Computed values

According to DFT (r2SCAN), a sheet of Pt$_3$Se$_2$S$_4$ (remark: doubtful: it includes the strain energy of another functional's geometry) has a ΔE$_{mix}$ vs. isostructural 2D PtSe$_2$ and 2D PtS$_2$ of 3.815 meV atom⁻¹.